Relaxed structures from a DFT study of Si on As's site next to a vacancy of B in BAs (F-43m)

They can include metastable forms and reference structures, such as a clean host or a free molecule. Learned potentials proposed many of the starting structures, and made any amorphous part.

A periodic cell (As127B127Si, net moment 2 μB), relaxed in r2SCAN:
255
Lattice="-9.5691 9.5691 9.5691 9.5691 -9.5691 9.5691 9.5691 9.5691 -9.5691" pbc="T T T"
As 8.375 8.371 -8.371
B 9.57 7.174 -7.175
B 7.176 9.568 -7.177
As 8.373 5.982 -5.975
As 5.982 8.373 -5.978
B 4.781 4.783 -4.782
B 9.568 4.788 -4.785
B 7.178 7.18 -4.782
B 11.96 7.176 -4.785
B 4.784 9.57 -4.784
As 3.586 3.588 -3.586
As 8.372 3.589 -3.591
As 5.981 5.98 -3.589
As 10.767 5.983 -3.585
As 3.588 8.372 -3.589
As 8.373 8.374 -3.586
As 5.982 10.764 -3.589
As 3.59 13.157 -3.59
B 4.781 2.393 -2.389
B 9.567 2.394 -2.395
B 2.39 4.784 -2.391
B 7.176 4.785 -2.392
B 11.959 4.784 -2.394
B 4.784 7.177 -2.391
B 9.568 7.18 -2.389
B 2.391 9.57 -2.391
B 7.177 9.571 -2.391
B 4.787 11.962 -2.395
B 2.394 14.352 -2.395
As 3.587 1.195 -1.194
As 8.373 1.197 -1.197
As 1.194 3.588 -1.195
As 5.98 3.589 -1.196
As 10.764 3.588 -1.197
As 15.547 3.589 -1.198
As 3.588 5.981 -1.196
As 8.372 5.981 -1.196
As 1.198 8.37 -1.198
As 5.98 8.373 -1.196
As 3.591 10.763 -1.198
As 1.201 13.157 -1.197
B -0.001 -0.001 0
B 4.785 0.002 0.001
B 9.569 0 -0.001
B 2.391 2.393 0.002
B 7.177 2.393 0
B 11.961 2.392 -0.001
B 16.745 2.391 -0.001
B -0.001 4.785 0.001
B 4.783 4.785 0.001
B 9.568 4.784 0
B 14.352 4.784 0
B 2.39 7.179 0.001
B 7.176 7.177 0.001
B 11.959 7.175 0.001
B 4.782 9.571 0.001
B 2.391 11.962 -0.003
B 0.022 14.323 0.03
As 3.59 -1.195 1.197
As 8.373 -1.196 1.196
As 1.195 1.195 1.197
As 5.981 1.197 1.197
As 10.766 1.195 1.195
As 15.549 1.195 1.196
As -1.197 3.589 1.196
As 3.587 3.589 1.197
As 8.372 3.589 1.196
As 13.157 3.588 1.196
As 1.194 5.982 1.197
As 5.978 5.983 1.196
As 10.763 5.98 1.197
As -1.197 8.376 1.196
As 3.582 8.379 1.193
As 8.372 8.373 1.197
As 1.173 10.788 1.184
As 5.979 10.766 1.197
As 3.585 13.158 1.196
As 1.201 15.551 1.197
B 4.787 -2.389 2.392
B 9.569 -2.392 2.392
B 14.357 -2.396 2.398
B 2.392 0 2.393
B 7.178 0.001 2.392
B 11.963 -0.002 2.393
B 0 2.392 2.393
B 4.784 2.393 2.393
B 9.569 2.392 2.392
B 14.353 2.392 2.392
B -2.393 4.785 2.392
B 2.392 4.786 2.393
B 7.175 4.785 2.393
B 11.96 4.783 2.392
B -0.002 7.18 2.391
B 4.781 7.18 2.393
B 9.568 7.177 2.393
B 2.372 9.589 2.383
B 7.175 9.569 2.393
B 4.781 11.963 2.391
B -2.363 14.323 2.415
B 2.391 14.357 2.392
As 3.591 -3.586 3.591
As 13.157 -3.59 3.591
As 1.196 -1.197 3.589
As 5.982 -1.195 3.589
As 10.765 -1.197 3.588
As -1.196 1.195 3.588
As 3.588 1.197 3.589
As 8.373 1.196 3.589
As 13.158 1.196 3.588
As -3.588 3.588 3.587
As 1.197 3.59 3.59
As 5.98 3.589 3.589
As 10.764 3.588 3.589
As -1.196 5.982 3.588
As 3.586 5.983 3.589
As 8.372 5.981 3.589
As 13.156 5.979 3.589
As -3.591 8.37 3.591
As 1.19 8.383 3.583
As 5.977 8.374 3.589
As -1.209 10.788 3.566
As 3.578 10.771 3.583
As 8.371 10.764 3.59
As -3.591 13.157 3.594
As 1.173 13.17 3.566
As 5.979 13.157 3.588
B 7.177 -2.394 4.783
B 11.96 -2.392 4.785
B 0 0 4.785
B 4.784 0 4.784
B 9.569 -0.001 4.784
B -2.392 2.393 4.784
B 2.394 2.392 4.787
B 7.176 2.393 4.785
B 11.961 2.392 4.784
B -4.784 4.784 4.783
B 0 4.786 4.785
B 4.784 4.785 4.786
B 9.568 4.784 4.785
B -2.392 7.179 4.783
B 2.388 7.183 4.781
B 7.175 7.176 4.786
B -4.784 9.57 4.784
B -0.01 9.589 4.765
B 4.778 9.573 4.781
B 9.569 9.567 4.787
B -2.396 11.962 4.784
B 2.372 11.971 4.765
B 7.175 11.961 4.785
B 4.782 14.353 4.783
As 8.372 -5.982 5.981
As 5.98 -3.589 5.981
As 10.765 -3.59 5.98
As 3.588 -1.196 5.981
As 8.373 -1.198 5.979
As 1.196 1.197 5.981
As 5.982 1.194 5.981
As 10.765 1.196 5.981
As -1.196 3.589 5.981
As 3.592 3.59 5.985
As 8.375 3.586 5.983
As -3.589 5.981 5.981
As 1.196 5.983 5.98
As 5.981 5.98 5.984
As 10.767 5.979 5.981
As -5.982 8.372 5.981
As -1.2 8.379 5.975
As 3.586 8.375 5.979
As 8.371 8.369 5.985
As -3.592 10.763 5.984
As 1.19 10.771 5.971
As 5.977 10.765 5.98
As 3.582 13.161 5.975
B 9.568 -7.177 7.177
B 7.176 -4.785 7.176
B 4.784 -2.393 7.177
B 9.568 -2.395 7.174
B 2.391 0 7.177
B 7.178 -0.003 7.174
B 0 2.393 7.177
B 4.788 2.387 7.181
B 9.57 2.391 7.18
B -2.392 4.785 7.176
B 2.393 4.785 7.178
B 7.18 4.781 7.183
B -4.784 7.177 7.177
B 0 7.18 7.174
B 4.784 7.177 7.177
B 9.574 7.173 7.181
B -7.177 9.57 7.177
B -2.392 9.571 7.175
B 2.388 9.573 7.171
B 7.175 9.568 7.178
B 4.781 11.961 7.174
As 8.372 -8.374 8.373
As 3.588 -3.589 8.373
As 8.372 -3.589 8.373
As 1.196 -1.195 8.375
As 5.981 -1.196 8.374
As -1.196 1.197 8.374
As 3.588 1.194 8.375
As 8.373 1.191 8.372
As -3.589 3.589 8.373
As 1.196 3.589 8.373
As 5.991 3.585 8.384
As -5.982 5.98 8.374
As -1.197 5.983 8.371
As 3.591 5.98 8.374
As 8.376 5.97 8.384
As -8.372 8.373 8.375
As -3.589 8.373 8.373
As 1.196 8.374 8.37
As 5.981 8.37 8.374
As 3.586 10.765 8.37
B 7.176 -2.393 9.569
B -0.001 0.001 9.571
B 4.781 -0.003 9.571
B 9.568 0.001 9.566
B -2.393 2.393 9.57
B 2.392 2.393 9.57
B 7.207 2.37 9.6
B -4.785 4.785 9.569
B 0 4.785 9.568
B 4.79 4.781 9.573
B -7.175 7.18 9.571
B -2.392 7.177 9.569
B 2.393 7.176 9.568
B 7.18 7.171 9.573
B 4.784 9.568 9.568
Si 8.267 3.694 10.66
As 5.98 -3.589 10.765
As 3.586 -1.198 10.766
As 1.196 1.196 10.766
As 5.979 1.191 10.766
As -1.197 3.589 10.765
As 3.59 3.586 10.768
As -3.589 5.981 10.765
As 1.196 5.981 10.765
As 5.991 5.97 10.769
As 3.592 8.369 10.764
B 4.781 -2.395 11.961
B 2.391 -0.001 11.962
B 7.173 0.001 11.961
B -0.001 2.392 11.962
B 4.786 2.391 11.963
B -2.393 4.784 11.961
B 2.392 4.784 11.961
As 1.195 -1.197 13.158
As 3.588 1.196 13.158
As 1.196 3.588 13.158
As -1.196 5.98 13.157
B 2.392 -2.392 14.353
B 2.391 2.392 14.354
B -0.001 4.783 14.353
As 1.195 1.196 15.551

A periodic cell (As127B127Si, charge -1, net moment 1 μB), relaxed in r2SCAN:
255
Lattice="-9.5691 9.5691 9.5691 9.5691 -9.5691 9.5691 9.5691 9.5691 -9.5691" pbc="T T T"
B 7.178 9.566 -7.178
As 5.981 8.369 -5.982
As 10.76 8.364 -5.983
B 7.177 7.173 -4.788
B 11.951 7.161 -4.787
B 9.57 9.565 -4.784
As 3.592 3.586 -3.586
As 8.356 3.583 -3.574
As 5.982 5.977 -3.587
As 10.753 5.96 -3.598
As 8.371 8.368 -3.59
As 5.987 10.764 -3.596
B 4.774 2.386 -2.377
B 9.566 2.39 -2.386
B 2.392 4.784 -2.393
B 7.172 4.782 -2.38
B 11.955 4.779 -2.395
B 4.784 7.175 -2.393
B 9.565 7.169 -2.394
B 7.177 9.568 -2.394
B 4.794 11.959 -2.406
As 3.579 1.196 -1.187
As 8.37 1.193 -1.191
As 13.156 1.192 -1.191
As 1.194 3.59 -1.195
As 5.973 3.587 -1.189
As 10.762 3.585 -1.193
As 15.545 3.59 -1.198
As 3.585 5.983 -1.195
As 8.369 5.98 -1.191
As 13.156 5.979 -1.198
As 1.196 8.384 -1.195
As 5.978 8.373 -1.196
As 10.767 8.369 -1.198
As 3.597 10.767 -1.216
As 5.98 13.155 -1.2
As 3.586 15.548 -1.198
B 4.779 -0.004 0.005
B 9.567 -0.003 0.005
B 14.355 -0.001 0.002
B 2.385 2.391 0.006
B 7.173 2.391 0.005
B 11.962 2.393 0.003
B -0.001 4.789 0
B 4.779 4.785 0.004
B 9.57 4.786 0.003
B 2.388 7.183 -0.001
B 7.175 7.179 0.002
B 0.017 9.598 0.01
B 4.779 9.571 -0.004
B 2.406 11.953 -0.029
B 7.174 11.959 0
B 4.782 14.348 -0.002
B 2.386 16.744 -0.002
As 8.37 -1.2 1.199
As 1.191 1.194 1.199
As 5.976 1.194 1.199
As 10.765 1.195 1.198
As 15.551 1.195 1.197
As 3.583 3.59 1.2
As 8.371 3.589 1.197
As 13.16 3.591 1.197
As 1.192 5.989 1.198
As 5.975 5.984 1.197
As 10.767 5.984 1.197
As -1.183 8.407 1.211
As 3.575 8.385 1.195
As 8.371 8.375 1.197
As 1.194 10.84 1.19
As 5.974 10.766 1.196
As -1.12 13.155 1.19
As 3.58 13.151 1.183
As 1.189 15.542 1.183
As -1.196 17.936 1.195
B 2.388 -0.005 2.394
B 7.169 -0.007 2.393
B 11.962 -0.002 2.393
B -0.002 2.392 2.392
B 4.78 2.391 2.394
B 9.567 2.391 2.393
B 14.356 2.393 2.392
B -2.39 4.79 2.393
B 2.388 4.788 2.393
B 7.174 4.786 2.393
B 11.965 4.789 2.393
B 0.001 7.19 2.396
B 4.778 7.182 2.391
B 9.57 7.18 2.392
B -2.337 9.624 2.432
B 2.371 9.594 2.384
B 7.173 9.571 2.391
B 4.773 11.96 2.39
B -2.368 14.333 2.384
B 2.328 14.29 2.372
B -0.002 16.735 2.39
As 5.968 -1.208 3.589
As 10.765 -1.199 3.588
As -1.194 1.194 3.587
As 3.584 1.193 3.589
As 8.368 1.192 3.588
As 13.159 1.196 3.587
As -3.585 3.591 3.586
As 1.194 3.591 3.589
As 5.977 3.589 3.588
As 10.766 3.59 3.587
As -1.195 5.989 3.59
As 3.582 5.987 3.589
As 8.372 5.982 3.587
As -3.563 8.399 3.593
As 1.182 8.395 3.595
As 5.976 8.374 3.587
As 3.576 10.762 3.588
As -1.098 10.863 3.628
As -3.566 13.144 3.594
As 5.971 13.153 3.587
As -1.2 15.539 3.587
As 3.555 15.517 3.58
Si 1.233 13.196 3.675
B 9.568 -4.786 4.785
B 7.171 -2.397 4.785
B 11.964 -2.396 4.782
B 4.78 -0.005 4.785
B 9.568 -0.002 4.783
B 14.355 -0.002 4.781
B -2.388 2.392 4.78
B 2.39 2.392 4.785
B 7.174 2.392 4.783
B 11.962 2.392 4.781
B -4.782 4.787 4.782
B -0.001 4.788 4.785
B 4.78 4.787 4.782
B 9.568 4.786 4.781
B -2.39 7.182 4.792
B 2.384 7.186 4.782
B 7.175 7.179 4.781
B -4.78 9.572 4.792
B -0.029 9.563 4.818
B 4.78 9.569 4.781
B -2.398 11.933 4.817
B 2.35 11.934 4.764
B 7.172 11.963 4.785
B -4.775 14.346 4.781
B -0.028 14.312 4.764
B 4.768 14.344 4.782
As 8.37 -5.98 5.982
As 5.971 -3.593 5.979
As 10.765 -3.589 5.981
As 3.584 -1.205 5.979
As 8.37 -1.197 5.98
As 13.158 -1.198 5.977
As 1.197 1.194 5.982
As 5.979 1.194 5.98
As 10.765 1.196 5.977
As -1.195 3.589 5.98
As 3.588 3.589 5.981
As 8.372 3.589 5.977
As 13.161 3.59 5.974
As -3.588 5.983 5.98
As 1.193 5.984 5.983
As 5.978 5.982 5.977
As 10.766 5.985 5.974
As -5.979 8.374 5.98
As -1.196 8.364 6
As 3.584 8.375 5.982
As 8.371 8.38 5.972
As 1.19 10.749 5.995
As -3.597 10.766 6
As 5.975 10.764 5.979
As 3.567 13.146 5.971
B 9.568 -7.176 7.177
B 7.174 -4.781 7.178
B 4.785 -2.392 7.179
B 9.57 -2.389 7.176
B 2.395 -0.003 7.178
B 7.18 0.004 7.177
B 11.964 0 7.171
B 0 2.391 7.177
B 4.787 2.394 7.176
B 9.571 2.395 7.172
B -2.392 4.783 7.178
B 2.391 4.785 7.176
B 7.176 4.788 7.171
B 11.963 4.786 7.166
B -4.786 7.176 7.179
B -0.007 7.166 7.192
B 4.782 7.177 7.176
B 9.566 7.187 7.163
B -7.179 9.57 7.177
B -2.398 9.564 7.187
B 2.389 9.565 7.189
B 7.175 9.57 7.175
B 4.776 11.958 7.175
As 8.371 -8.373 8.372
As 8.372 -3.58 8.376
As 5.986 -1.191 8.377
As -1.197 1.195 8.373
As 3.597 1.196 8.376
As 8.378 1.202 8.374
As 1.197 3.587 8.375
As 5.991 3.589 8.374
As 10.771 3.595 8.359
As -1.197 5.972 8.382
As 3.59 5.978 8.374
As 8.374 5.991 8.353
As -3.592 8.37 8.379
As 1.194 8.366 8.381
As 5.98 8.371 8.373
As 10.763 8.373 8.369
B 9.56 4.8 9.539
B 7.175 -7.176 9.568
B 4.787 -4.779 9.571
B 2.397 -2.389 9.571
B 7.188 -2.374 9.58
B 0 -0.001 9.568
B 4.803 0.012 9.58
B 2.396 2.392 9.57
B 7.205 2.411 9.579
B -0.002 4.778 9.575
B 4.791 4.781 9.568
B -2.396 7.172 9.574
B 2.392 7.172 9.574
B 7.179 7.172 9.565
B 9.567 9.567 9.569
As 8.372 -5.977 10.764
As 5.986 -3.577 10.767
As 3.599 -1.19 10.767
As 1.199 1.195 10.764
As 6.014 1.211 10.78
As -1.199 3.584 10.768
As 3.596 3.585 10.768
As -3.595 5.974 10.765
As 1.197 5.975 10.769
As 5.992 5.968 10.764
As -5.988 8.368 10.765
As 3.591 8.368 10.766
B 4.798 -2.378 11.968
B 2.397 0.003 11.962
B -0.001 2.391 11.961
B 4.797 2.394 11.965
B -2.398 4.781 11.963
B 2.396 4.781 11.962
B -4.803 7.16 11.959
B -0.001 7.173 11.963
B 4.789 7.171 11.96
As 3.596 -3.581 13.157
As 1.198 -1.192 13.156
As -1.199 1.199 13.156
As 3.597 1.198 13.159
As 1.198 3.586 13.158
As -1.2 5.977 13.158
As 3.594 5.975 13.158
B -0.001 0.005 14.349
B 2.394 -2.389 14.351
B 2.395 2.392 14.354
As 1.196 1.198 15.549

A periodic cell (As127B127Si, charge -2), relaxed in r2SCAN:
255
Lattice="-9.5691 9.5691 9.5691 9.5691 -9.5691 9.5691 9.5691 9.5691 -9.5691" pbc="T T T"
As 8.371 8.372 -8.372
B 9.567 7.176 -7.175
As 8.37 5.981 -5.978
As 8.369 10.762 -5.977
B 9.569 4.786 -4.783
B 7.173 7.177 -4.779
B 4.784 9.566 -4.779
As 8.37 3.591 -3.588
As 13.159 3.588 -3.588
As 5.969 5.976 -3.593
As 10.765 5.984 -3.584
As 8.373 8.378 -3.577
As 5.985 10.765 -3.577
As 3.592 13.157 -3.584
B 9.567 2.394 -2.392
B 14.341 2.385 -2.379
B 7.173 4.79 -2.392
B 11.962 4.783 -2.393
B 4.786 7.179 -2.389
B 9.576 7.185 -2.383
B 2.397 9.566 -2.392
B 7.192 9.584 -2.37
B 4.793 11.969 -2.383
As 8.371 1.197 -1.197
As 13.148 1.196 -1.188
As 5.97 3.59 -1.206
As 10.763 3.591 -1.194
As 15.544 3.585 -1.194
As 3.583 5.976 -1.207
As 8.373 5.992 -1.191
As 5.989 8.381 -1.187
As 3.599 10.765 -1.191
As 1.198 13.156 -1.194
As 1.193 17.937 -1.194
B 4.781 0.004 -0.002
B 9.566 0 0
B 14.35 -0.002 0.004
B 19.135 0 0
B 2.39 2.395 -0.003
B 7.171 2.394 -0.005
B 11.955 2.391 0.006
B 16.745 2.39 0
B 0.002 4.783 -0.003
B 4.784 4.79 -0.003
B 9.568 4.789 0.001
B 14.353 4.781 0.002
B 2.397 7.177 -0.003
B 7.192 7.198 0.016
B 4.806 9.584 0.016
B 2.396 11.961 0.001
B -0.002 14.347 0.006
B 2.389 16.746 0.002
As 3.579 -1.188 1.197
As 1.192 1.199 1.195
As 5.979 1.197 1.195
As 10.761 1.195 1.199
As 15.548 1.194 1.197
As -1.194 3.585 1.195
As 3.588 3.591 1.194
As 8.369 3.592 1.194
As 13.155 3.589 1.199
As 1.198 5.981 1.194
As 5.985 5.992 1.197
As 10.764 5.988 1.198
As -1.196 8.372 1.195
As 3.599 8.378 1.197
As 8.393 8.412 1.217
As 1.199 10.762 1.193
As 6.019 10.785 1.217
As -1.198 13.154 1.199
As 3.595 13.157 1.198
As 1.196 15.547 1.199
B 4.771 -2.38 2.385
B 2.385 0.006 2.392
B 7.176 0 2.39
B 11.959 -0.003 2.395
B 16.74 -0.005 2.395
B -0.002 2.391 2.393
B 4.784 2.394 2.392
B 9.567 2.393 2.391
B 14.353 2.391 2.395
B -2.387 4.778 2.392
B 2.393 4.786 2.393
B 7.177 4.789 2.392
B 11.96 4.787 2.392
B 0.001 7.176 2.392
B 4.793 7.185 2.4
B 9.574 7.188 2.398
B 2.396 9.57 2.392
B 7.224 9.617 2.438
B 0 11.96 2.391
B 4.795 11.966 2.398
B -2.396 14.352 2.395
B 2.394 14.352 2.392
As 3.59 -3.588 3.588
As 1.194 -1.195 3.591
As 5.975 -1.194 3.586
As 10.76 -1.204 3.584
As 15.539 -1.206 3.591
As 3.585 1.199 3.589
As 8.375 1.195 3.585
As 13.157 1.194 3.591
As -3.588 3.587 3.591
As 1.195 3.588 3.59
As 5.981 3.591 3.587
As 10.764 3.59 3.588
As -1.194 5.978 3.589
As 3.592 5.984 3.589
As 8.374 5.988 3.588
As -3.587 8.368 3.586
As 1.198 8.374 3.587
As 6.001 8.393 3.59
As -1.198 10.768 3.585
As 3.595 10.767 3.588
As 1.197 13.157 3.588
B 2.393 -2.393 4.784
B 7.175 -2.39 4.779
B 11.951 -2.412 4.775
B -0.001 0.001 4.79
B 4.784 0.001 4.782
B 9.571 -0.003 4.783
B -2.392 2.392 4.79
B 2.39 2.392 4.787
B 7.182 2.391 4.779
B 11.962 2.393 4.786
B -0.001 4.783 4.787
B 4.783 4.783 4.786
B 9.568 4.787 4.784
B -2.392 7.177 4.782
B 2.391 7.176 4.786
B 7.176 7.178 4.79
B -0.002 9.575 4.779
B 4.785 9.569 4.79
B 9.538 9.556 4.807
B 7.164 11.93 4.807
B -2.396 11.964 4.783
B 2.394 11.961 4.784
As 10.745 -3.625 5.944
As 5.981 -3.591 5.979
As 3.587 -1.196 5.981
As 8.371 -1.199 5.977
As 13.152 -1.208 5.976
As 1.195 1.198 5.988
As 5.988 1.196 5.972
As 10.767 1.194 5.981
As -1.195 3.588 5.988
As 3.588 3.588 5.983
As 8.375 3.589 5.979
As -3.589 5.98 5.981
As 1.195 5.981 5.983
As 5.98 5.981 5.981
As 10.764 5.983 5.982
As -1.196 8.381 5.972
As 3.588 8.373 5.981
As 8.375 8.36 5.994
As -3.592 10.764 5.977
As 1.196 10.768 5.979
As 5.968 10.768 5.994
B 7.175 -4.791 7.18
B 11.951 -4.794 7.157
B 4.786 -2.395 7.174
B 9.567 -2.408 7.161
B 2.397 0 7.179
B 7.18 -0.002 7.174
B 0.004 2.397 7.188
B 4.797 2.385 7.165
B 9.571 2.391 7.177
B -2.393 4.79 7.179
B 2.386 4.779 7.183
B 7.177 4.781 7.177
B 11.96 4.786 7.176
B -4.788 7.179 7.174
B -0.008 7.189 7.165
B 4.781 7.174 7.179
B 9.561 7.164 7.19
B -2.395 9.573 7.174
B 2.389 9.57 7.177
B 7.171 9.563 7.18
B -4.801 11.96 7.161
As 10.76 -5.985 8.365
As 3.587 -3.589 8.373
As 8.371 -3.593 8.37
As 1.197 -1.176 8.394
As 5.983 -1.198 8.371
As 10.767 -1.206 8.363
As -1.176 1.216 8.412
As 3.601 1.199 8.361
As 8.373 1.194 8.372
As -3.569 3.59 8.394
As 1.195 3.587 8.391
As 5.982 3.585 8.368
As -5.981 5.98 8.373
As -1.194 5.993 8.361
As 3.586 5.978 8.374
As 8.373 5.972 8.381
As -3.591 8.376 8.371
As 1.193 8.375 8.368
As 5.978 8.371 8.376
As -5.986 10.764 8.37
As 8.37 10.763 8.37
B 2.397 -2.391 9.569
B 7.18 -2.396 9.567
B 0.045 0.047 9.617
B 4.786 -0.006 9.564
B 9.571 -0.005 9.564
B -2.345 2.438 9.617
B 2.413 2.361 9.557
B 7.176 2.39 9.569
B -4.784 4.79 9.569
B -0.032 4.806 9.557
B 4.786 4.778 9.568
B -2.398 7.179 9.564
B 2.386 7.179 9.568
B 7.174 7.173 9.573
As 3.584 3.58 10.747
As 1.188 5.977 10.747
As 5.988 -3.597 10.766
As 3.601 -1.209 10.768
As 5.977 1.194 10.763
As -3.602 5.993 10.768
As 5.977 5.976 10.764
As -1.199 8.369 10.763
As 3.583 8.37 10.764
As 1.228 1.282 10.852
As -1.11 3.621 10.852
B 2.413 -0.013 11.931
B 2.329 4.722 11.93
B -2.405 4.806 11.931
B 4.797 -2.405 11.954
B 7.176 0 11.959
B 4.776 2.388 11.958
B -0.004 7.169 11.958
B 4.768 7.161 11.961
As 3.584 1.178 13.15
Si 1.177 3.57 13.139
As 3.551 5.944 13.138
As -1.215 5.977 13.15
As 3.588 -3.587 13.157
As 1.195 -1.179 13.157
As -1.111 1.282 13.19
As -3.571 3.587 13.157
As 5.972 3.584 13.153
B 2.386 -2.387 14.348
B 4.786 -0.002 14.348
B 2.329 2.361 14.292
B -0.032 4.722 14.292
B -4.78 4.779 14.348
B 4.764 4.775 14.344
B 4.783 -4.783 14.353
As 3.586 -1.195 15.548
As 1.187 1.178 15.546
As -1.215 3.58 15.546
As 3.551 3.569 15.513
B 2.386 -0.002 16.749
B -0.004 2.388 16.738
